Computed values

YLiAu<sub>4</sub> [#160]; HSE06 (remark: doubtful: it includes the strain energy of another functional's geometry); formation enthalpy -0.6 eV atom⁻¹
LaPtAu2 [I4/mmm]; mBEEF; formation enthalpy -0.7 eV atom⁻¹